DFT results

Crystal & Case & Functional & Remark & Result \\
\hline
CsCl-type RuAl(110) with one adsorbed F atom per cell & 101 Å² surface cell & PBEsol + Boltzmann transport & the same calculation in r2SCAN missed its lab check on pure metals & fraction of drift momentum lost in surface scattering, 1 - p (0 if specular) 0.543; resistivity increase due to surface scattering times film thickness, per surface, for thick films, averaged over the direction of current flow 5.90 μΩ cm nm; thickness-normalized surface resistivity contribution, Δρ·t per surface, thick film, [001] current direction 1.98 μΩ cm nm; thickness-normalized surface resistivity contribution, Δρ·t per surface, thick film, [1$\bar{1}$0] current direction 9.83 μΩ cm nm; diffuse electron scattering cross section per defect 12.4 Å²; Δ(ρt)/n$_{d}$ with n$_{d}$ in nm⁻² (clean surface as reference) 1.35 μΩ cm nm \\
C54 TiSi2(001) with 15.9 O atoms per nm², deposited at random and annealed & mean of 2 samples, 157 Å² surface cell, with a the shortest axis and c the longest & LAK + Boltzmann transport & the same calculation in r2SCAN missed its lab check on pure metals; the bare face reconstructs in this cell & fraction of drift momentum lost in surface scattering, 1 - p (0 if specular) 0.714; resistivity increase due to surface scattering times film thickness, per surface, for thick films, averaged over the direction of current flow 11.68 μΩ cm nm; thickness-normalized surface resistivity contribution, Δρ·t per surface, thick film, [100] current direction 13.12 μΩ cm nm; thickness-normalized surface resistivity contribution, Δρ·t per surface, thick film, [010] current direction 10.22 μΩ cm nm \\
fluorite PtAl2(110) roughened by a half-monolayer strip of its own atoms between two straight steps & steps about 11.8 Å apart, 99 Å² surface cell & PBEsol with spin–orbit coupling + Boltzmann transport & the same calculation in r2SCAN missed its lab check on pure metals & fraction of drift momentum lost in surface scattering, 1 - p (0 if specular) 0.570; resistivity increase due to surface scattering times film thickness, per surface, for thick films, averaged over the direction of current flow 8.80 μΩ cm nm; size-effect resistivity increase × thickness for one surface (thick film, J ∥ [1$\bar{1}$0], J ∥ steps) 6.20 μΩ cm nm; Δρ·d per surface (thick-film limit, current along [001], across the steps) 11.41 μΩ cm nm \\
D022 Al3Ti(112) with a flat, clean surface & 110 Å² surface cell & LAK + Boltzmann transport & the same calculation in r2SCAN missed its lab check on pure metals & fraction of drift momentum lost in surface scattering, 1 - p (0 if specular) 0.689; resistivity increase due to surface scattering times film thickness, per surface, for thick films, averaged over the direction of current flow 17.42 μΩ cm nm; thickness-normalized surface resistivity contribution, Δρ·t per surface, thick film, [11$\bar{1}$] current direction 18.42 μΩ cm nm; thickness-normalized surface resistivity contribution, Δρ·t per surface, thick film, [1$\bar{1}$0] current direction 16.35 μΩ cm nm; pre-relaxation diffuseness 1 - p of electron scattering (0 if perfectly specular) 0.676; thickness-normalised excess resistivity Δρ·d for one surface of a thick film, 100% diffuse scattering 25.27 μΩ cm nm \\
bcc Mo(211) roughened by 0.25 monolayer of its own atoms on random lattice sites & mean of 2 samples, 146 Å² surface cell & LAK + Boltzmann transport & the same calculation in r2SCAN missed its lab check & fraction of drift momentum lost in surface scattering, 1 - p (0 if specular) 0.744; resistivity increase due to surface scattering times film thickness, per surface, for thick films, averaged over the direction of current flow 8.83 μΩ cm nm; thickness-normalized surface resistivity contribution, Δρ·t per surface, thick film, [1$\bar{1}$$\bar{1}$] current direction 7.93 μΩ cm nm; thickness-normalized surface resistivity contribution, Δρ·t per surface, thick film, [01$\bar{1}$] current direction 9.72 μΩ cm nm \\
bcc W(100) with one adsorbed Ta atom per cell & 161 Å² surface cell & r2SCAN + Boltzmann transport & this method missed its lab check; the bare face reconstructs in this cell & fraction of drift momentum lost in surface scattering, 1 - p (0 if specular) 0.659; dρ/d(1/t) per surface in the thick-film limit 12.82 μΩ cm nm; diffuse electron scattering cross section per defect 37.3 Å²; Δ(ρt)/n$_{d}$ with n$_{d}$ in nm⁻² (clean surface as reference) 7.26 μΩ cm nm \\
C11b MoSi2(110) roughened by a half-monolayer strip of its own atoms between two straight steps & steps about 11.8 Å apart, 106 Å² surface cell & r2SCAN + Boltzmann transport & this method missed its lab check on pure metals & fraction of drift momentum lost in surface scattering, 1 - p (0 if specular) 0.240; resistivity increase due to surface scattering times film thickness, per surface, for thick films, averaged over the direction of current flow 21.99 μΩ cm nm; size-effect resistivity increase × thickness for one surface (thick film, J ∥ [1$\bar{1}$$\bar{1}$], J ∥ steps) 12.20 μΩ cm nm; added resistivity times thickness per surface of a thick film (current perpendicular to [1-1-1], across the steps) 31.29 μΩ cm nm \\
face-centered cubic Ir(111) coated with a thin melt-quenched SiC film & layer of 45 atoms per nm², mean of 2 samples, 102 Å² surface cell & PBEsol + Boltzmann transport & the same calculation in r2SCAN missed its lab check; a learned potential made the layer & fraction of drift momentum lost in surface scattering, 1 - p (0 if specular) 0.759; dρ/d(1/t) per surface in the thick-film limit 4.46 μΩ cm nm \\
RhSi(010) substrate with the MnP-type structure and a thin melt-quenched TiN coating & layer of 44 atoms per nm², mean of 2 samples, 142 Å² surface cell & PBEsol + Boltzmann transport & the same calculation in r2SCAN missed its lab check on pure metals; a learned potential made the layer; so thin a layer can crystallize, which makes the result depend on the cell & fraction of drift momentum lost in surface scattering, 1 - p (0 if specular) 0.855; resistivity increase due to surface scattering times film thickness, per surface, for thick films, averaged over the direction of current flow 163.78 μΩ cm nm; thickness-normalized surface resistivity contribution, Δρ·t per surface, thick film, [100] current direction 288.69 μΩ cm nm; thickness-normalized surface resistivity contribution, Δρ·t per surface, thick film, [001] current direction 38.99 μΩ cm nm \\
hcp Ru(10-11) with a flat, clean surface & cut with its top layer 0.34 Å above the next, primitive surface cell & LAK + Boltzmann transport & the same calculation in r2SCAN missed its lab check & fraction of drift momentum lost in surface scattering, 1 - p (0 if specular) 0.521; resistivity increase due to surface scattering times film thickness, per surface, for thick films, averaged over the direction of current flow 4.68 μΩ cm nm; thickness-normalized surface resistivity contribution, Δρ·t per surface, thick film, [1$\bar{2}$10] current direction 4.00 μΩ cm nm; thickness-normalized surface resistivity contribution, Δρ·t per surface, thick film, [10$\bar{1}$$\bar{2}$] current direction 5.36 μΩ cm nm; pre-relaxation diffuseness 1 - p of electron scattering (0 if perfectly specular) 0.525; thickness-normalised excess resistivity Δρ·d for one surface of a thick film, 100% diffuse scattering 8.99 μΩ cm nm \\
Al-terminated D022 Al3Nb(101) with a flat, clean surface & cut with its top layer 0.88 Å above the next (Al) layer, termination variant 1, primitive surface cell & LAK + Boltzmann transport & the same calculation in r2SCAN missed its lab check on pure metals & fraction of drift momentum lost in surface scattering, 1 - p (0 if specular) 0.466; resistivity increase due to surface scattering times film thickness, per surface, for thick films, averaged over the direction of current flow 73.27 μΩ cm nm; thickness-normalized surface resistivity contribution, Δρ·t per surface, thick film, [010] current direction 39.81 μΩ cm nm; thickness-normalized surface resistivity contribution, Δρ·t per surface, thick film, [10$\bar{1}$] current direction 106.54 μΩ cm nm; pre-relaxation diffuseness 1 - p of electron scattering (0 if perfectly specular) 0.471; thickness-normalised excess resistivity Δρ·d for one surface of a thick film, 100% diffuse scattering 157.07 μΩ cm nm \\
Si-terminated OsSi(100) surface, CsCl structure type, atomically flat and clean & primitive surface cell & PBEsol + Boltzmann transport & the same calculation in r2SCAN missed its lab check on pure metals & fraction of drift momentum lost in surface scattering, 1 - p (0 if specular) 0.799; dρ/d(1/t) per surface in the thick-film limit 18.88 μΩ cm nm; pre-relaxation diffuseness 1 - p of electron scattering (0 if perfectly specular) 0.839; thickness-normalised excess resistivity Δρ·d for one surface of a thick film, 100% diffuse scattering 23.61 μΩ cm nm \\
(110) surface of fcc iridium roughened by randomly placing 0.5 ML of iridium atoms on lattice sites & mean of 2 samples, 125 Å² surface cell & PBEsol with spin–orbit coupling + Boltzmann transport & the same calculation in r2SCAN missed its lab check & fraction of drift momentum lost in surface scattering, 1 - p (0 if specular) 0.787; resistivity increase due to surface scattering times film thickness, per surface, for thick films, averaged over the direction of current flow 5.78 μΩ cm nm; thickness-normalized surface resistivity contribution, Δρ·t per surface, thick film, [1$\bar{1}$0] current direction 4.68 μΩ cm nm; thickness-normalized surface resistivity contribution, Δρ·t per surface, thick film, [001] current direction 6.88 μΩ cm nm \\
Al-terminated C2/m CuAl(001) with 8.2 O atoms per nm², deposited at random and annealed & mean of 2 samples, cut with its top layer 0.22 Å above the next (Al) layer, termination variant 1, 146 Å² surface cell, cell with β = 125° & LAK + Boltzmann transport & the same calculation in r2SCAN missed its lab check on pure metals; the bare face reconstructs in this cell & fraction of drift momentum lost in surface scattering, 1 - p (0 if specular) 0.817; resistivity increase due to surface scattering times film thickness, per surface, for thick films, averaged over the direction of current flow 19.21 μΩ cm nm; thickness-normalized surface resistivity contribution, Δρ·t per surface, thick film, [010] current direction 15.63 μΩ cm nm; thickness-normalized surface resistivity contribution, Δρ·t per surface, thick film, [100] current direction 22.79 μΩ cm nm \\
MnP-type NiSi(010) roughened by a compact island of about half a monolayer of its own atoms & 114 Å² surface cell & LAK + Boltzmann transport & the same calculation in r2SCAN missed its lab check on pure metals & fraction of drift momentum lost in surface scattering, 1 - p (0 if specular) 0.836; resistivity increase due to surface scattering times film thickness, per surface, for thick films, averaged over the direction of current flow 18.18 μΩ cm nm; thickness-normalized surface resistivity contribution, Δρ·t per surface, thick film, [100] current direction 13.71 μΩ cm nm; thickness-normalized surface resistivity contribution, Δρ·t per surface, thick film, [001] current direction 22.67 μΩ cm nm \\
CsCl-type OsAl(110) with one Cl adatom per surface cell & 102 Å² surface cell & PBEsol with spin–orbit coupling + Boltzmann transport & the same calculation in r2SCAN missed its lab check on pure metals; the bare face reconstructs in this cell & fraction of drift momentum lost in surface scattering, 1 - p (0 if specular) 0.606; resistivity increase due to surface scattering times film thickness, per surface, for thick films, averaged over the direction of current flow 7.04 μΩ cm nm; thickness-normalized surface resistivity contribution, Δρ·t per surface, thick film, [001] current direction 4.86 μΩ cm nm; thickness-normalized surface resistivity contribution, Δρ·t per surface, thick film, [1$\bar{1}$0] current direction 9.21 μΩ cm nm; diffuse electron scattering cross section per defect 13.4 Å²; Δ(ρt)/n$_{d}$ with n$_{d}$ in nm⁻² (clean surface as reference) 1.56 μΩ cm nm \\
Al-terminated θ-CuAl2(100) under a thin melt-quenched SiO2 layer & layer of 39 atoms per nm², mean of 2 samples, cut with its top layer 1.09 Å above the next (Al) layer, 115 Å² surface cell & r2SCAN + Boltzmann transport & this method missed its lab check on pure metals; a learned potential made the layer; the bare face reconstructs in this cell & fraction of drift momentum lost in surface scattering, 1 - p (0 if specular) 0.808; resistivity increase due to surface scattering times film thickness, per surface, for thick films, averaged over the direction of current flow 11.79 μΩ cm nm; thickness-normalized surface resistivity contribution, Δρ·t per surface, thick film, [001] current direction 10.35 μΩ cm nm; thickness-normalized surface resistivity contribution, Δρ·t per surface, thick film, [010] current direction 13.22 μΩ cm nm \\
Si-terminated fluorite NiSi2(111) with one adsorbed Ti atom per cell & cut with its top layer 0.78 Å above the next (Ni) layer, 151 Å² surface cell & LAK + Boltzmann transport & the same calculation in r2SCAN missed its lab check on pure metals & fraction of drift momentum lost in surface scattering, 1 - p (0 if specular) 0.604; dρ/d(1/t) per surface in the thick-film limit 18.93 μΩ cm nm; diffuse electron scattering cross section per defect 14.2 Å²; Δ(ρt)/n$_{d}$ with n$_{d}$ in nm⁻² (clean surface as reference) 4.44 μΩ cm nm \\
bcc Mo(211) capped with a thin melt-quenched SiO$_{2}$ layer & layer of 39 atoms per nm², mean of 2 samples, 146 Å² surface cell & LAK + Boltzmann transport & the same calculation in r2SCAN missed its lab check; a learned potential made the layer & fraction of drift momentum lost in surface scattering, 1 - p (0 if specular) 0.724; resistivity increase due to surface scattering times film thickness, per surface, for thick films, averaged over the direction of current flow 8.59 μΩ cm nm; thickness-normalized surface resistivity contribution, Δρ·t per surface, thick film, [1$\bar{1}$$\bar{1}$] current direction 7.68 μΩ cm nm; thickness-normalized surface resistivity contribution, Δρ·t per surface, thick film, [01$\bar{1}$] current direction 9.49 μΩ cm nm \\
fcc Al(100) with one adsorbed F atom per cell & 128 Å² surface cell & LAK + Boltzmann transport & the same calculation in r2SCAN missed its lab check & fraction of drift momentum lost in surface scattering, 1 - p (0 if specular) 0.170; dρ/d(1/t) per surface in the thick-film limit 1.97 μΩ cm nm; diffuse electron scattering cross section per defect 13.0 Å²; Δ(ρt)/n$_{d}$ with n$_{d}$ in nm⁻² (clean surface as reference) 1.50 μΩ cm nm \\
hcp Ru(11-20) under a thin melt-quenched Ta layer & layer of 26 atoms per nm², mean of 2 samples, 80 Å² surface cell & LAK + Boltzmann transport & the same calculation in r2SCAN missed its lab check; a learned potential made the layer; so thin a layer can crystallize, which makes the result depend on the cell & fraction of drift momentum lost in surface scattering, 1 - p (0 if specular) 0.518; resistivity increase due to surface scattering times film thickness, per surface, for thick films, averaged over the direction of current flow 3.98 μΩ cm nm; thickness-normalized surface resistivity contribution, Δρ·t per surface, thick film, [0001] current direction 2.57 μΩ cm nm; thickness-normalized surface resistivity contribution, Δρ·t per surface, thick film, [1$\bar{1}$00] current direction 5.39 μΩ cm nm \\
chlorine adsorption system on fcc rhodium (111) with one adsorbed atom per cell & 100 Å² surface cell & r2SCAN + Boltzmann transport & this method missed its lab check & fraction of drift momentum lost in surface scattering, 1 - p (0 if specular) 0.761; dρ/d(1/t) per surface in the thick-film limit 3.95 μΩ cm nm; diffuse electron scattering cross section per defect 12.7 Å²; Δ(ρt)/n$_{d}$ with n$_{d}$ in nm⁻² (clean surface as reference) 0.66 μΩ cm nm \\
CsCl-type RhAl(110) roughened by a two-layer-high mound of about one monolayer of its own atoms & 100 Å² surface cell & r2SCAN + Boltzmann transport & this method missed its lab check on pure metals; a wider cell would probably scatter more & fraction of drift momentum lost in surface scattering, 1 - p (0 if specular) 0.397; resistivity increase due to surface scattering times film thickness, per surface, for thick films, averaged over the direction of current flow 11.24 μΩ cm nm; thickness-normalized surface resistivity contribution, Δρ·t per surface, thick film, [001] current direction 13.45 μΩ cm nm; thickness-normalized surface resistivity contribution, Δρ·t per surface, thick film, [1$\bar{1}$0] current direction 9.07 μΩ cm nm \\
Si-terminated fluorite CoSi2(111) roughened by a half-monolayer strip of its own atoms between two straight steps & cut with its top layer 0.77 Å above the next (Co) layer, steps about 13.0 Å apart, 98 Å² surface cell & LAK + Boltzmann transport & the same calculation in r2SCAN missed its lab check on pure metals & fraction of drift momentum lost in surface scattering, 1 - p (0 if specular) 0.543; resistivity increase due to surface scattering times film thickness, per surface, for thick films, averaged over the direction of current flow 10.35 μΩ cm nm; size-effect resistivity increase × thickness for one surface (thick film, J ∥ [10$\bar{1}$], J ∥ steps) 5.07 μΩ cm nm; Δρ·d per surface (thick-film limit, current along [1$\bar{2}$1], across the steps) 15.61 μΩ cm nm \\